DFT results

Ir-Al compound IrAl5 [Pmmm]
functional: DFT-PBEsol
DOS near E_F (about ±0.2 eV): 0.365 states/eV per atom

yttrium zinc silicide Y3Zn2Si [P4/mmm], constrained to the Y3Zn2Ga lattice
functional: DFT-r2SCAN
DOS near E_F (about ±0.2 eV): 0.545 states/eV per atom

YIrAl2 [Cmcm]
functional: LDA (VWN)
DOS near E_F (about ±0.2 eV): 0.646 states/eV per atom

Mn-Ga compound MnGa [Pm-3m]
functional: WC
DOS near E_F (about ±0.2 eV): 1.028 states/eV per atom
average v_F: 3.122 10⁵ m/s
spin polarisation in the vicinity of the Fermi level: -35.08 %
maximum atom-resolved spin moment: 2.810 Bohr magnetons